Computed values

[Ge(C7H4O3)(OH)3]- in aqueous media (trigonal bipyramidal, singlet, ligand bound by 1 carboxyl O and 1 phenolic O; ligand, in any protonation state: salicylate) was studied in ωB97M-V/SMD//B3LYP-D4 with no outer waters, where its bond order (Wiberg) between Ge and the ligand phenolic O equals 0.60, its Ge–O(carboxy) WBI equals 0.46, its minimum Ge–OH Wiberg bond order equals 0.64 and its max Wiberg BO for Ge–hydroxo bonds equals 0.72.